First-principles data

| compound | case | functional | remark | mean initial-state Ge 2p binding-energy shift (relative to the mean line inside the Ge) [eV] | lowest initial-state Ge 2p binding-energy shift (relative to the mean line inside the Ge) [eV] | highest initial-state Ge 2p binding-energy shift (relative to the mean line inside the Ge) [eV] |
|---|---|---|---|---|---|---|
| nitrided GeO2 on Ge(001) | model's 2 Ge atoms bonded to three Ge and one H in the Ge in a stack | PBEsol on HSE06 geometries | atoms' shifts narrowly missed their lab check; one small model of the interface | -0.20 | -0.25 | -0.14 |